Calculated properties

HSE06-D3(BJ)//r2SCAN+rVV10 run on H-terminated InN(0001) apart from the reaction site, reaction GaCH3(g) + NH2* → NH(GaH(CH3))* (insertion in a surface bond) at a surface In atom, H on three top atoms in four, a neighbouring In bears H, 1.30 nm² cell (remark: not checked against measurements; the surface rearranged as it relaxed) finished: reaction energy from separated reactants to product = -1.77 eV
r2SCAN+rVV10//rev-vdW-DF2 run on the reaction Ir(CH2CH)(C2H4)(acac)* → Ir(CH2CH)(acac)* + C2H4* on Ir(100), acac: acetylacetonate (remark: this method puts whole depositions too far uphill) finished: reaction energy with each species adsorbed separately = -0.19 eV
r2SCAN+rVV10 run on hydroxylated m-HfO2(-111) with terminal and bridging OH coverages of 2.3 and 2.3 nm⁻², respectively, etch step *Hf + *OH + HF(g) + HF(g) → *Hf-F + HF(g) + H2O(g) (HF turning OH into H2O, with a second HF as the proton's relay), 1.31 nm² cell (remark: not checked against measurements) finished: reaction energy ΔE = E(separated products) − E(separated reactants) = -0.20 eV, reaction energy from the separated reactants to the separated products, at the best site found = -0.56 eV, ΔE_rxn (separated reactants → adsorbed products, before desorption) = -2.73 eV
RPBE//rev-vdW-DF2 run on CH2NH2* → CH2NH* + H* on Al/Ru-terminated RuAl(110) (remark: not checked against measurements) finished: reaction energy with each species adsorbed separately = -0.25 eV
rev-vdW-DF2 run on the reaction Al(CH3CH(CH2)CH3)(dmap)* → Al(dmap)* + CH3CH(CH2)CH3* on Al-terminated NiAl(100), dmap: 1-dimethylamino-2-propoxide (remark: this method puts whole depositions too far uphill) finished: reaction energy with each species adsorbed separately = -0.26 eV
r2SCAN+rVV10 run on β-Si3N4(0001) with a mixed termination of 6.0 NH2 nm⁻² and 6.0 NH nm⁻², etch step (*N)2SiF2 + PF3(g) → (*N)SiF3 + *N(PF2) (PF3 breaking the Si-N back bond; once the site has reacted with 1 HF; the site also has a dative bond to *NH2), 1.50 nm² cell (remark: not checked against measurements; other bonds change too) finished: product energy relative to the separated reactants = 0.84 eV, net energy change from non-interacting reactants to product at the preferred site among those tested = 0.21 eV
RPBE//rev-vdW-DF2 run on Al–F bond cleavage in Al(N(CH3)2)F* to give Al(N(CH3)2)* and F* on Al-terminated Ni2Al3(10-11) (remark: this method puts whole depositions too far uphill) finished: reaction energy with each species adsorbed separately = 0.17 eV
r2SCAN+rVV10 run on dimerized Si0.5Ge0.5(100)-(2×1) with all dimer atoms singly capped by chlorine, etch step (*Ge)GeCl3 → *GeCl + GeCl2(g) (GeCl2 leaving; once the site has reacted with 2 HCl), at the Ge that starts bonded to Cl at 2.15, Cl at 2.15, Cl at 2.16 and Ge at 2.49 Å, whose 2.15 Å bond breaks, whose 2.49 Å bond breaks, 1.22 nm² cell (remark: not checked against measurements; includes the strain of a crowded layer; may include the relief of strain in an etched pit; one random arrangement of the alloy) finished: ΔE to the adsorbed products, before desorption = 0.16 eV